DFT results

We ran LAK on r²SCAN geometries on an In atom (bonded to 6 O; to 7 O without the defect; 2.89 Å from the defect) at interstitial H (charge -1; as a hydroxyl; nearest metals In at 2.4 Å, In at 2.5 Å, Ga at 2.8 Å, In at 2.9 Å and In at 3.0 Å) in amorphous indium-gallium oxide (1:1 In:Ga) (remark: such values missed their lab check, which had only other elements; a learned potential made the glass; it may ionize in a larger cell; metals trap two of the electrons, and in HSE06 such forms are almost never as stable as charge +1; includes a lasting rearrangement of the glass) and found that its ¹¹⁵In NQCC (C_Q) is 92 MHz.

We ran LC-ωPBE-D3(BJ)/SMD//B3LYP-D4 on Si–N bond cleavage by aqueous HF2⁻ in the silicon nitride cluster model Si(OH)3-N(SiH3)2 (3 added explicit waters, c(etchant) = 1 mol/L, along the associative path) (remark: this method missed its lab check) and found that its Gibbs free energy change from the separated reactants to the product complex at 25 °C is -19.4 kJ mol⁻¹.

When an O vacancy that has trapped two H in amorphous In–Ga–Zn oxide of composition In:Ga:Zn = 3:1:2 (mean value over the sites) is calculated with r²SCAN (remark: a learned potential made the glass; not checked against measurements), the reaction energy per H atom for vacancy filling by H2 gas (negative if favourable), vacancy charge 0 empty and 0 filled, EF at the conduction band minimum is 0.26 eV and the reaction energy per H atom for vacancy filling by H2 gas (negative if favourable), vacancy charge +2 empty and 0 filled, EF at the conduction band minimum is 0.46 eV.

When RuO4/Si(111):CH3, with each top-layer Si bonded to a single CH3 (coverage 0.87 per nm², reacted: split into RuOH (with H from the surface, on C) and 3 × O (on Si), 3 Ru-O bonds opened) is calculated with r²SCAN+rVV10 (remark: not checked against measurements; other products may be lower), the adsorption energy with surface reaction, referenced to the gas-phase molecule (exothermic negative) is -4.45 eV.

When the reaction Al(CH3)2ClF* → Al(CH3)2Cl* + F* on Al-terminated γ-TiAl(110) is calculated with harmonic transition-state theory on rev-vdW-DF2 (remark: this method missed its lab check on barriers), the log10(kf/s⁻¹) at 200 °C is 1.3, the log10(kf/s⁻¹) at 300 °C is 3.4, the log10(kf/s⁻¹) at 400 °C is 4.9 and the log10 of the reverse reaction rate per site in s⁻¹ at unit coverages and 300 °C is 7.4.

When the gas-phase dissociative ionization e⁻ + Hf(NMe2)3(OMe) → Hf(NMe2)2(OMe) + NMe2⁺ + 2 e⁻ is calculated with PBE0-D3(BJ)//ωB97X-D3(BJ) (remark: not checked against measurements; a ground state's spin is unsure; the ion is taken intact, though it has a lower isomer), the minimum energy thermochemically required for the reaction at 0 K is 12.58 eV.

When P at a vacancy trap on the Al sublattice of copper dialuminide in I4/mcm, #140 (2 Cu and 4 Al around P, counting Al vacancy formation relative to pure Al, P supplied by PH3 with loss of H2) is calculated with r²SCAN (remark: not checked against measurements), the energy of solution ΔE_sol (ZPE not included) is 0.58 eV and the E_sol (with ZPE) is 0.38 eV.

We ran a collision-limit estimate on ωB97M(2)//PBE0-D3(BJ) on the gas-phase reaction [GaEt]2 → 2 GaEt (remark: not checked against measurements; at the collision or kT/h limit) and found that its upper bound on log10(k∞/s⁻¹) at 200 °C is 13.0, its upper bound on log10(k∞/s⁻¹) at 300 °C is 13.1 and its upper bound on log10(k∞/s⁻¹) at 400 °C is 13.1.

When gaseous RhClBr2⁺ (quartet, cation of: dibromochlororhodium) is calculated with ωB97M-V//ωB97X-D3(BJ) (remark: a ground state's spin is unsure; the ion may have a lower form), the ΔE_elec (doublet − quartet) is -0.02 eV.

When gaseous PH2(NH2) is calculated with PBE0-D3(BJ), the permanent electric dipole moment is 1.60 D, the highest occupied molecular orbital (HOMO) energy is -7.28 eV, the computed frontier orbital energy gap is 6.81 eV, the zero-point vibrational energy (ZPVE) is 115.2 kJ mol⁻¹, the S⦵(298 K) is 259 J/(mol K) and the harmonic frequency of the mode with the highest IR intensity is 473 cm^-1.

When P at the B position in cubic boron nitride (zero net charge) is calculated with r²SCAN + T-matrix and Boltzmann transport (remark: this method missed its lab check), the lattice heat conductivity for 1 × 10¹⁷ defects per cubic centimetre at 300 K is 813 W/(m·K), the lattice thermal conductivity (LTC) with 1 × 10^18 defects/cm^3 at T = 300 K is 796 W/(m·K), the kL (300 K, defect conc. 1e19 cm⁻³) is 677 W/(m·K), the phonon thermal conductivity at 300 K and a defect density of 1 × 10²⁰ cm⁻³ is 369 W/(m·K) and the kL (300 K, defect conc. 1e21 cm⁻³) is 151 W/(m·K).

When a Si atom (bonded to 3 O at 1.61 to 1.66 Å and 1 Si at 2.52 Å; 1.2 Å from the defect's centre; 2.4 Å into the amorphous SiO2 from the Si0.75Ge0.25/SiO2 interface at the channel's upper face) at an O vacancy (charge 0; 2.2 Å into the amorphous SiO2 from the Si0.75Ge0.25/SiO2 interface at the channel's upper face) in a stack of HfO2/SiO2 on Si0.75Ge0.25(001) pseudomorphically strained to Si is calculated with r²SCAN ΔSCF on HSE06 geometries (remark: atoms' shifts narrowly missed their lab check; one small model of the interface; the alloy is an ordered stand-in; the frozen core made Si's shifts 12% too large in test molecules; includes this model's interface dipole), the Si 2p CLS vs. the mean BE in the defect-free Si0.75Ge0.25 interior is 3.06 eV.

When Pca2₁ ZrO2 with 3.12% Ca on cation sites, compensated by vacancies on 1.56% of O sites (zero external stress, single Zr31CaO63 SQS cell, concerted ferroelectric switching via tetragonal geometry) is calculated with LDA (remark: not checked against measurements), the energy barrier to polarisation reversal, ΔEb is 27.3 meV per formula unit, the ΔE between final and initial polarization states, E_final − E_initial, with dopants kept on their original sites is 13.0 meV per formula unit and the half the switched polarization along c is 50.8 μC cm⁻².

We ran HSE on a pair made of C at the O position and Mg at the Hf position in m-hafnium oxide (minimum-energy configuration at every charge state) (remark: not checked against measurements) and found that its P_min (q = +2, EF at VBM), lowest principal value of the elastic dipole tensor Pij (P > 0 for expansion) is -0.7 eV, its middle eigenvalue of the elastic dipole tensor, charge state +2, EF at the valence band maximum (positive for lattice expansion) is 3.1 eV and its P1 in the +2 charge state for EF = Ev (elastic dipole principal values ordered P1 ≥ P2 ≥ P3, positive for dilatation of the crystal) is 5.8 eV.

We ran RPBE ΔSCF on r²SCAN+rVV10 geometries on an F atom (in F5W; bonded to W, and to Mo of the surface; one of 2 alike) of the adsorbed product of the step WF6 → WF5* + F* on Mo(110), with half a layer of O in threefold hollows (2×1) (coverage 0.89 per nm²) (remark: not checked against measurements; the product may have lower forms) and found that its F 1s binding energy plus the adsorbate-free surface's work function minus the 1s binding energy of F bonded to W in gaseous WF6 is -3.91 eV.

We ran r²SCAN on Ru2YSi2 in I4/mmm, #139 (geometry optimized at the r²SCAN level) and found that its areal ballistic conductance for transport normal to the (001) plane is 0.668 ×10¹⁵ S/m², its areal ballistic conductance for transport normal to the (100) plane is 0.509 ×10¹⁵ S/m², its areal ballistic conductance for transport normal to the (110) plane is 0.485 ×10¹⁵ S/m², its areal ballistic conductance for transport normal to the (101) plane is 0.540 ×10¹⁵ S/m² and its areal ballistic conductance for transport normal to the (111) plane is 0.491 ×10¹⁵ S/m².

We ran r²SCAN on wurtzite AlN with Mg on 16.7% of the cation sites and Ta on 8.33% of the cation sites ((0001) film at +3% biaxial strain, one quasi-random Al36Mg8Ta4N48 cell, single domain) (remark: not checked against measurements) and found that its C11 is 296 GPa, its C12 is 98 GPa, its C13 is 108 GPa, its C33 is 197 GPa and its C44 is 117 GPa.

When the gas-phase reaction Mo(NtBu)2(NMe2)2 + H2O → Mo(NtBu)2(NMe2)(OH) + HNMe2 is calculated with ωB97M-V//PBE0-D3(BJ) (remark: not checked against measurements; the barrier from the reactants' complex may be much higher), the one-step activation enthalpy at 298 K relative to the separated reactants is 10.9 kJ mol⁻¹, the activation Gibbs energy ΔG‡ at 298 K and 1 bar for a single step, with separated reactants as the zero of energy is 62 kJ mol⁻¹, the activation Gibbs energy ΔG‡ at 500 K and 1 bar for a single step, with separated reactants as the zero of energy is 96 kJ mol⁻¹ and the activation Gibbs energy ΔG‡ at 700 K and 1 bar for a single step, with separated reactants as the zero of energy is 130 kJ mol⁻¹.

When the reaction Mo(NtBu)2(NMe2)2 → Mo(NtBu)2(NMe2)* + NMe2* (Mo(NtBu)2(NMe2)2 = bis(tert-butylimido)bis(dimethylamido)molybdenum) at a full inhibitor layer of 3-hexyne (bound by hexyne → C6H9* + ½ H2; 3.4 per nm²), less one molecule per cell, on bare W(110) surface (1.48 nm² periodic slab, gas held at 10 Pa) is calculated with transition-state theory on r²SCAN+rVV10 (remark: not checked against measurements; a higher saddle may lie on the way; the inhibitors move aside, over an unknown barrier; with estimated vibrations), the activation energy for reaction out of the adsorbed state from the Arrhenius equation at 250 °C is 3.93 eV, the log10 of the forward prefactor in s⁻¹ at 250 °C, with the adsorbed state as the initial state is 9.3, the log10 of the rate constant from the adsorbed state in s⁻¹ at 250 °C is -28.6 and the base-10 logarithm of the reactive sticking coefficient, 250 °C is -40.3.

When rock-salt zirconium monoarsenide (geometry optimized at the r²SCAN level) is calculated with r²SCAN + Boltzmann transport with a constant mean free path (remark: this method missed its lab check; the lattice has imaginary phonons at 295 K in one or more functionals), the normal Hall coefficient at 295 K (low field, negative for n-type conduction) is -1.98 ×10⁻¹⁰ m³/C.

When a gas-phase oxidative-addition intermediate (reactants Co(CO)2(NO) + Si2H6, product Co(SiH3)2(CO)2(NO)) (singlet state, after bond formation but before bond cleavage) is calculated with ωB97X-D3(BJ) (remark: spin-contaminated), the length of the silicon–silicon bond that breaks during the reaction is 2.76 Å, the Mayer bond order of the breaking Si–Si bond is 0.32, the internuclear distance R(Co–Si) for the shorter bond formed on going from reactants to products is 2.31 Å, the bond order from Mayer analysis of the shorter Co–Si bond formed on going from reactants to products is 0.66, the r(Co–Si) for the longer of the bonds formed in the reaction is 2.32 Å and the Mayer bond order (MBO) of the longer Co–Si bond made in the reaction is 0.67.

We ran HSE06 ΔSCF on r²SCAN geometries on a pair made of the O self-interstitial and the O self-interstitial in bixbyite indium oxide (charge 0, atom: O with 1 O at 1.49 Å and 2 In at 2.09 to 2.18 Å, part of the defect) (remark: such values missed their lab check) and found that its O 1s BE shift vs. pristine crystal is 1.77 eV.

We ran HSE06 on r²SCAN geometries on an O atom (bonded to 1 In, 1 Ga and 1 Zn; to 1 In, 1 Ga and 2 Zn without the defect; 3.15 Å from the defect) at an O vacancy (charge +2; the missing O was bonded to 2 In and 2 Zn; nearest metals Zn at 2.3 Å, In at 2.6 Å, Zn at 2.8 Å, In at 2.8 Å and Ga at 3.1 Å) in amorphous multicomponent oxide with In, Ga and Zn cations in a mole ratio of 5:1:3 (remark: such values missed their lab check; a learned potential made the glass; includes a lasting rearrangement of the glass) and found that its C_Q(¹⁷O) is 6.35 MHz.

When diffusion of subsurface H toward the Cu(100) surface (1.7 H/nm², most stable site at depth 2.15–4.3 Å → most stable subsurface site at depth ≤ 2.15 Å, no tunneling correction) is calculated with RPBE + harmonic transition-state theory on rescaled rev-vdW-DF2 geometries and vibrations, the log₁₀[k(200 °C)/s⁻¹] is 8.3, the log₁₀[k(300 °C)/s⁻¹] is 9.1 and the log₁₀[k(400 °C)/s⁻¹] is 9.7.

We ran HSE06 ΔSCF on r²SCAN+rVV10 geometries on a C atom (bonded to 3 H and C) of intact adsorbed EtSH on bare (110) face of GaAs (θ = 0.74 nm⁻²) (remark: not checked against measurements) and found that its Eb(C 1s) − Eb(1s of C bonded to 3 H and C in gaseous EtSH) is -0.55 eV.

We ran transition-state theory on rev-vdW-DF2//r²SCAN+rVV10 on tricarbonyl(trimethylenemethane)ruthenium adsorbed on a full inhibitor layer of 1,3-dimethylimidazol-2-ylidene (bound by IMe + H* → C5H9N2*; 0.7 per nm²) on a-SiO2 (4.1 OH/nm²) (supercell area of 1.45 nm²) (remark: not checked against measurements; one patch of a glass that a learned potential made; the slab has a lower form; with estimated vibrations) and found that its Ea(molecular desorption, 250 °C) in the Arrhenius rate law is 0.52 eV, its lg(k_des/s⁻¹), molecular desorption, T = 150 °C is 11.3 and its lg(k_des/s⁻¹), molecular desorption, T = 250 °C is 12.5.

When gaseous MoH(CO)2 (name: dicarbonylhydridomolybdenum) is calculated with ωB97X-D3(BJ), the zero-point energy EZP is 0.610 eV, the lowest harmonic vibrational wavenumber is 111 cm^-1 and the harmonic wavenumber of the highest-frequency mode is 2077 cm^-1.

We ran B2GP-PLYP-D3(BJ)//ωB97X-D3(BJ) on the reaction SiHFClBr(g) + e⁻ → SiFClBr(g) + H⁻(g) (remark: not checked against measurements) and found that its minimum energy thermochemically required for the reaction at 0 K is 3.35 eV.

We ran ωB97M-V//ωB97X-D3(BJ) on the gas-phase dissociative electron attachment e⁻ + ZrCl2(NH2) → ZrCl2 + NH2⁻ (remark: not checked against measurements) and found that its minimum energy thermochemically required for the reaction at 0 K is 3.89 eV.

We ran HISS + transition-state theory with r²SCAN prefactors on interstitial H in amorphous In-Ga-Zn oxide (In:Ga:Zn = 1:1:4) (156-atom sample no. 4) (remark: a learned potential made the glass; the activation energy is too high, to judge by measurements) and found that its log10 of the defect diffusion coefficient in cm²/s at 100 °C, with the Fermi level at the CBM and trapping at charge -1 is -28.3, its log10 of the defect diffusion coefficient in cm²/s at 200 °C, with the Fermi level at the CBM and trapping at charge -1 is -22.6, its log10 of the defect diffusion coefficient in cm²/s at 300 °C, with the Fermi level at the CBM and trapping at charge -1 is -18.7 and its log10 of the defect diffusion coefficient in cm²/s at 400 °C, with the Fermi level at the CBM and trapping at charge -1 is -16.1.

When the reaction SiCl2(g) + H* → SiHCl2* (insertion in a surface bond) at a surface Si atom on Si0.75Ge0.25(001) 2×1, H-covered, strained to Si, −1.0% (surface supercell of 2.36 nm²) is calculated with HSE06-D3(BJ)//r²SCAN+rVV10 (remark: not checked against measurements; one random arrangement of the alloy), the ΔE_ads before reaction (negative if bound) is -0.94 eV and the reaction energy relative to the separated reactants is -2.17 eV.

When a Zn atom (bonded to 4 O; 2.97 Å from the defect) at an O vacancy (charge +2; the missing O was bonded to 1 In and 2 Ga; nearest metals Ga at 2.1 Å, In at 2.2 Å, Ga at 2.4 Å, Zn at 3.0 Å and Ga at 3.0 Å) in melt-quenched amorphous InGaZnO4 (quench rate 270 K/ps) is calculated with LAK on r²SCAN geometries (remark: such values missed their lab check; a learned potential made the glass; includes a lasting rearrangement of the glass), the ⁶⁷Zn quadrupole coupling C_Q (eQV_zz/h) is 10.0 MHz.